{"compound": "orthorhombic Br2 Na1 O4 P3", "space_group": "#38", "method": "PBEsol+D3(BJ)", "average volume per atom [Å^3/atom]": 14}
{"compound": "Ga2B2NAs3", "space_group": "Amm2", "method": "DFT-PBEsol", "minimum optical phonon frequency ω_min at the Γ point (imaginary modes negative) [cm⁻¹]": -525.9}
{"compound": "tetragonal Fe2 Ta4 Ti1 V1", "space_group": "#123", "method": "DFT-r2SCAN", "remark": "doubtful: a missing or small moment may come from starting with too little spin, or none", "formation enthalpy [eV/atom]": 0.0}
{"compound": "monoclinic Lu3 O14 Ta2 Y3", "space_group": "#5", "system": "+1.2% shear strain between [010] and [001]", "method": "DFT-r2SCAN", "average nearest-neighbor distance ⟨dNN⟩ [Å]": 2.084, "d_min(O–first shell) [Å]": 1.923, "maximum distance from O to its first-shell neighbors [Å]": 2.384}